Simulation summary

crystal & space group & system & method & result \\
\hline
monoclinic BaSb$_{2}$ & P2$_{1}$/m & +3% uniaxial deformation along [010], cell otherwise fixed & DFT (PBE) & energy relative to the unstrained structure 6.188 meV per atom; uniaxial stress (tension positive) 1.736 GPa \\
orthorhombic W$_{3}$Ta$_{2}$Ge$_{2}$Si$_{8}$ & Fmm2 & +3% equibiaxial strain in (001) & MACE-MPA-0 (machine-learned potential) & energy relative to the unstrained structure 34.55 meV per atom; ⟨σ$_{∥}$⟩ (tension positive) 12.10 GPa \\
orthorhombic HgCdTe$_{2}$ & Pmc2$_{1}$ & +1.2% [100] uniaxial strain & DFT (PBEsol) & energy relative to the unstrained structure 0.500 meV per atom; uniaxial stress (tension positive) 0.435 GPa \\
hexagonal Fe$_{6}$ZrGe$_{6}$ & P6/mmm & +2.4% equibiaxial strain in (11$\bar{2}$0) & MACE-MPA-0 (machine-learned potential) & energy relative to the unstrained structure 13.45 meV per atom; ⟨σ$_{∥}$⟩ (tension positive) 6.208 GPa \\